Compound & Symmetry & Functional & Wavenumber of the lowest-lying optical phonon at the Brillouin zone centre (negative if imaginary) [cm⁻¹] \\
\hline
As$_{3}$Te$_{2}$S$_{2}$ & C2/m, No. 12 & PET-MAD-S 1.6 (machine-learned potential) & -94.09 \\